Calculated properties

PBEsol on HSE06 geometries run on monoclinic HfO2 (P21/c), Te on O's site, charge +1, spin 1/2, on the O site with 3 Hf at a mean 2.08 Å, about C1 symmetry (remark: this charge is never the stable one) finished: spin population summed over all Hf atoms = 0.14 electrons, spin population summed over all O atoms = 0.45 electrons, spin population summed over all Te atoms = 0.42 electrons